Calculated properties

Crystal & Space group & Functional & Result \\
\hline
VCoRbSe$_{3}$ & P2$_{1}$/m & r²SCAN & electron effective mass along the b axis 5.6 m_e \\
AlZrSc & I4mm & r²SCAN & free-carrier plasma energy without interband screening 3.69 eV; minimum unscreened plasma energy over polarizations 2.62 eV; lowest plasmon energy 15.33 eV; LSPR quality factor −ε′/ε″ (λ = 633 nm) 0.09; solar absorptance α$_{s}$ (opaque) 41 %; visible light transmittance of a 10 nm film 23 % \\